First-principles data

GdY2Fe9 (R3m) by DFT-r2SCAN (remark: doubtful: it includes the strain energy of another functional's geometry) → E_f 0.1 eV atom⁻¹